Crystal, Space group, Method, Fraction of hole scattering due to polar phonons in the pure crystal at 600 K [%], AMSET p-type PF_best/PF_worst at 600 K and the optimal doping for the best axis, Maximum p-type power factor along the best axis at 600 K from AMSET [μW/(cm K²)], "Hole conductivity σp from AMSET (10¹⁹ holes/cm³, 600 K) [S/cm]", AMSET-calculated mobility at 600 K for a hole concentration of 10¹⁹ cm⁻³ [cm²/Vs]
ZnAlBS4, I-4, "AMSET without the carriers' screening of phonons (r2SCAN's bands fitted to HSE06's, with spin-orbit coupling)", 96, 1.8, 11.1, 4, 2
ordered ZnSe0.8S0.2, R3m, "AMSET without the carriers' screening of phonons (r2SCAN's bands fitted to HSE06's, with spin-orbit coupling)", 95, 2.5, 8.2, 17, 10
ordered CuGa0.5Al0.5Te2, I-4, "AMSET without the carriers' screening of phonons (r2SCAN's bands fitted to HSE06's, with spin-orbit coupling)", 91, 1.0, 28.0, 100, 62
CdSc2Se4, Fd-3m, "AMSET without the carriers' screening of phonons (r2SCAN's bands fitted to HSE06's, with spin-orbit coupling)", 96, 1.0, 7.7, 19, 12
tetragonal TlInTe2, I4/mcm, "AMSET without the carriers' screening of phonons (r2SCAN's bands fitted to HSE06's, with spin-orbit coupling)", 96, 1.9, 4.3, 25, 16
IrTe6Br3, R-3c, "AMSET without the carriers' screening of phonons (r2SCAN's bands fitted to HSE06's, with spin-orbit coupling)", 95, 1.4, 6.9, 12, 8
K2PtO2, Immm, "AMSET without the carriers' screening of phonons (r2SCAN's bands fitted to HSE06's, with spin-orbit coupling)", 97, 95.9, 9.2, 2, 1
2H-LiNbSe2, P63/mmc, "AMSET without the carriers' screening of phonons (r2SCAN's bands fitted to HSE06's, with spin-orbit coupling)", 96, 2.9, 25.2, 83, 52
ordered CuIn0.5Al0.5Se0.5S1.5, P1, "AMSET without the carriers' screening of phonons (r2SCAN's bands fitted to HSE06's, with spin-orbit coupling)", 95, 1.1, 21.0, 14, 8
ZnIn2SnP4, I-42m, "AMSET without the carriers' screening of phonons (r2SCAN's bands fitted to HSE06's, with spin-orbit coupling)", 88, 1.0, 44.3, 72, 45
LaTeCl, P4/nmm, "AMSET without the carriers' screening of phonons (r2SCAN's bands fitted to HSE06's, with spin-orbit coupling)", 99, 2.3, 8.1, 20, 12
RhTe6I3, R-3c, "AMSET without the carriers' screening of phonons (r2SCAN's bands fitted to HSE06's, with spin-orbit coupling)", 82, 3.4, 25.0, 18, 11
BaAgTeF, P4/nmm, "AMSET without the carriers' screening of phonons (r2SCAN's bands fitted to HSE06's, with spin-orbit coupling)", 99, 500.8, 4.1, 11, 7
CuBe2GaTe4, I-42m, "AMSET without the carriers' screening of phonons (r2SCAN's bands fitted to HSE06's, with spin-orbit coupling)", 94, 1.0, 20.8, 95, 59
CdGe2O5, P-1, "AMSET without the carriers' screening of phonons (r2SCAN's bands fitted to HSE06's, with spin-orbit coupling)", 94, 1.9, 1.5, 0.00, 0.0
α-KNO3, Pnma, "AMSET without the carriers' screening of phonons (r2SCAN's bands fitted to HSE06's, with spin-orbit coupling)", 98, 4.7, 0.9, 0.00, 0.0